Calculated properties

With DFT (r2SCAN), we obtain for Ti2MoCu (space group #123) a net spin moment of 0.00 μ_B/atom.

With DFT (r2SCAN), we obtain for Ti2BN (space group Cmcm) a formation energy per atom of -1.44 eV atom⁻¹.

With DFT (r2SCAN), we obtain for BeZn2Si3As6 (space group #5) a modulus of rigidity (G) of 53 GPa and a Young's modulus E of 130 GPa.

Calculations on Th3Os2Ir2Si4 (space group #71) with DFT (r2SCAN) yield a net spin moment of 0.00 μ_B/atom.

Calculations on LaIrIn (space group P63/mmc) with DFT (r2SCAN) yield a V/N of 24.2 Å³/atom.

With r2SCAN+U, we obtain for the neutral oxygen vacancy (VO) in Na2NiIrO6 (space group #146) a vacancy-induced change in total magnetic moment of 2 μB.

Calculations on Bi2GeTeO8 (space group #13) with DFT (r2SCAN) yield a mass density of 8.41 g cm⁻³, an energy above the lowest-energy combination of other phases of 26 meV atom⁻¹ and an atomization energy per atom of 4.16 eV atom⁻¹.

With r2SCAN+rVV10, we obtain for Tl7Pb15Bi5O (space group #160) a modulus of rigidity (G) of 6 GPa and a Young's modulus E of 18 GPa.

Calculations on the LaTi3TaN5(106) surface (space group #59) with DFT (r2SCAN) yield a surface formation energy of 1.20 J m⁻².

Calculations on Rb2AgSbO4 (space group #123) with DFT (r2SCAN) yield a V/N of 16.6 Å³/atom.

With DFT (PBEsol), we obtain for Zr30Ag5In12Ga (space group I422) a V/N of 21.3 Å³/atom.

Calculations on TcAlSi (space group #107) with DFT (r2SCAN) yield a formation energy per atom of -0.67 eV atom⁻¹.

Calculations on the RhPdAuIn2(511) surface (space group #65) with RPBE yield an energy of adsorption of CO (GGA-RPBE) of -1.56 eV.

Calculations on the Zn7Ge(SH)8Cl8(001) surface (space group #1) with DFT (r2SCAN) yield a surface formation energy of 0.21 J m⁻².

With r2SCAN+rVV10, we obtain for the Ta3S2(001) surface (space group #139) a surface formation energy of 0.29 J m⁻².

With DFT (r2SCAN), we obtain for Sc2HfC2 (space group #164) a modulus of rigidity (G) of 69 GPa and a Young's modulus E of 171 GPa.

Calculations on scandium tantalate (space group #65) with DFT (r2SCAN) yield a bulk modulus K of 208 GPa.

With DFT (r2SCAN), we obtain for La2ScZrSnSiN (space group #12) a modulus of rigidity (G) of 53 GPa and a Young's modulus E of 130 GPa.

With DFT (r2SCAN), we obtain for the LaPd4Al(100) surface (space group #123) a surface formation energy of 1.41 J m⁻².

With hybrid DFT (HSE06), we obtain for lanthanum sulfide chloride (space group #216) a computed E_g (direct) of 4.57 eV and a computed band gap in the presence of spin-orbit coupling of 4.42 eV.

With DFT (r2SCAN), we obtain for NaPd4Si4 (space group #87) a net spin moment of 0.00 μ_B/atom.

Calculations on MnPt4Al3 (space group I4/mmm) with DFT (r2SCAN) yield a formation energy per atom of -0.94 eV atom⁻¹.

With DFT (r2SCAN), we obtain for CaAcCu4 (space group #71) a formation energy per atom of -0.13 eV atom⁻¹.

With r2SCAN+rVV10, we obtain for orthorhombic antiperovskite Ba3GeO a formation energy per atom of -1.56 eV atom⁻¹.